Calculated properties

| formula | space group | system | theory | calculated electronic band gap [eV] |
|---|---|---|---|---|
| (001)-oriented W2Sc2C3 surface | C2/m | d_slab = 10.3 Å | WC | 0.00 |
| (100)-oriented Ni5FeMn4 surface | C2/m | d_slab = 11.5 Å | HSEsol | 0.00 |
| (110)-oriented Ir2MnHf3 surface | P4/mmm | d_slab = 9.2 Å | HSE | 0.00 |
| Y3GaAl3N7 | Cm | - | HSE12s | 3.38 |